Computed values

[ωB97M-V/SMD//B3LYP-D4] intermediate minimum on the reaction profile for Si–O scission by the F⁻ anion in the water-solvated SiO2 model cluster Si(OH)3-OSi(OH)3, 6 further explicit waters, etchant at 1 mol/L, associative path; at this point: adduct: WBI of the Si–O bond to the leaving group = 0.65, q_IAO(central Si) = 1.90 e, q_IAO(leaving O) = -1.02 e, Wiberg index of the Si–F bond just formed = 0.43
[LC-ωPBE-D3(BJ)/SMD//B3LYP-D4] aqueous cleavage of the Si-Si bond of Si(OSiH3)3-SiH3 (a cluster model of silicon under its native oxide) by HF, 3 extra explicit H2O, [etchant] = 1 M, associative pathway (remark: this method missed its lab check): ΔG(separated reactants → product complex) at 25 °C = -79.6 kJ/mol
[r2SCAN+rVV10] bare W(110), imidazole adsorbed, 1.13 nm² cell: non-dissociative adsorption energy (negative if bound) = -2.85 eV
[ωB97M-V//r2SCAN+rVV10] amorphous Si3N4 with 4.3×10¹⁴ cm⁻² NH2 and 4.3×10¹⁴ cm⁻² NH, HfCl4 adsorbed on a full inhibitor layer of butanoic acid (bound by nPrCOOH + NH2* → C4H7O2* + NH3; 4.3 per nm²), 1.16 nm² surface unit cell (remark: not checked against measurements; one patch of a glass that a learned potential made; the slab has a lower form): non-dissociative adsorption energy (negative if bound) = -1.42 eV
[r2SCAN on HSE06 geometries] HfZrO4 [Pc], La on Hf's site, polar orthorhombic phase, Hf and Zr in alternate (001) planes, charge 0, spin 1/2, about C1 symmetry, nucleus: Hf with 7 O at 2.09 to 2.20 Å, 2.13 Å from the atom with the most spin (remark: a lower, rearranged state exists; the defect's images may have set the spin's place): integrated spin magnetization in the atom's Voronoi volume = -0.008 electrons
[HSE06-D3(BJ)//r2SCAN+rVV10] bare Ge(100)-p(2×2) buckled-dimer surface, etch step (*Ge)2(*GeCl)GeCl → the surface without it + GeCl2(g) (GeCl2 leaving, with its neighbour's Cl; once the site has reacted with 1 Cl2), surface unit cell of 1.28 nm² (remark: r2SCAN+rVV10 missed its lab check on barriers; a higher saddle may lie on the way; for the first to leave a perfect terrace; it's only for a move to another site; other bonds change too; the saddle covers only part of the step; the saddle may be that of another motion): activation barrier = 2.58 eV, energy barrier of the back reaction from an intermediate = 0.70 eV, overall barrier including desorption (largest rise from any state to a later one) = 4.03 eV
[detailed balance with unit sticking on optB88-vdW//rev-vdW-DF2] Al(Me-amd)(CH3)2 adsorbed on Ni(111), Me-amd: N,N'-dimethylacetamidinate (remark: the same calculation in rev-vdW-DF2 missed its lab check on binding energies): log10 of the desorption rate constant in s⁻¹ at 200 °C = 1.3, log10 of the desorption rate constant in s⁻¹ at 300 °C = 4.7, log10 of the desorption rate constant in s⁻¹ at 400 °C = 7.1
[LC-ωPBE-D3(BJ)/SMD//B3LYP-D4] the aqueous cleavage of the Ge-O bond of Ge(OH)2F-OGe(OH)3 (a cluster model of GeO2) by H2O2 (keeping its O-O bond), 3 further explicit waters, etchant at 1 mol/L, associative path (remark: this method missed its lab check): Gibbs free energy of association of the separated reactants into the reactant complex at 25 °C = 16.5 kJ/mol, Gibbs energy of activation for TS1 measured from the separated reactants (Ge-O formation and H transfer, 25 °C) = 30.8 kJ/mol, relative Gibbs energy of intermediate 1 (adduct, 25 °C, separated reactants = 0) = 28.4 kJ/mol, Gibbs free energy of the second transition state (H transfer) relative to the separated reactants at 25 °C = 35.3 kJ/mol, G(INT2, adduct) − G(separated reactants) at 25 °C = 36.7 kJ/mol, ΔG(separated reactants → Ge-O cleavage TS3) at 25 °C = 46.2 kJ/mol